{"formula": "gas-phase reaction Si(CH3)3(OH) → Si(CH2)(CH3)2 + H2O", "xc": "r2SCAN+rVV10//PBE0-D3(BJ)", "remark": "the same calculation in ωB97M-V missed its lab check on main-group barriers; the saddle lies below the separated products", "activation enthalpy at 298 K (one step) [kJ/mol]": 295.8}